{"compound": "CuNi", "space_group": "P4/mmm", "method": "WC", "density of states within about 0.2 eV of the Fermi energy [states/eV per atom]": 0.940, "degree of spin polarisation around E_F [%]": -58.08, "max. atomic spin moment m_s [μ_B]": 0.577}
{"compound": "2H-silver", "method": "DFT-LDA", "density of states within about 0.2 eV of the Fermi energy [states/eV per atom]": 0.283, "avg. Fermi velocity v_F [10⁵ m/s]": 13.15}
{"compound": "ZrNb2CN2", "space_group": "Immm", "system": "(010) surface, 4.5 Å thin film", "method": "DFT (PBEsol)", "density of states within about 0.2 eV of the Fermi energy [states/eV per atom]": 0.477}
{"compound": "CoNiGeSi", "space_group": "P2_1", "system": "(100) surface, 4.6 Å thin film", "method": "WC", "density of states within about 0.2 eV of the Fermi energy [states/eV per atom]": 0.669}
{"compound": "TlSe (thallium monoselenide)", "space_group": "P6_3/mmc", "system": "(10-10) surface, 4.5 Å thin film", "method": "PBE+D3(BJ)", "remark": "doubtful", "density of states within about 0.2 eV of the Fermi energy [states/eV per atom]": 0.592}
{"compound": "Ti2ZrCN2", "space_group": "I4/mmm", "system": "(110) surface, 8.8 Å thin film", "method": "r2SCAN meta-GGA", "density of states within about 0.2 eV of the Fermi energy [states/eV per atom]": 0.285}
{"compound": "HfZr2N3", "space_group": "Immm", "system": "(001) surface, 4.8 Å film", "method": "DFT (PBE)", "density of states within about 0.2 eV of the Fermi energy [states/eV per atom]": 0.613}
{"compound": "PdAs2 (palladium diarsenide)", "system": "(001)-oriented film, thickness of about 9 Å, with substitution of the outermost As by Sb", "method": "r2SCAN meta-GGA", "density of states within about 0.2 eV of the Fermi energy [states/eV per atom]": 0.368}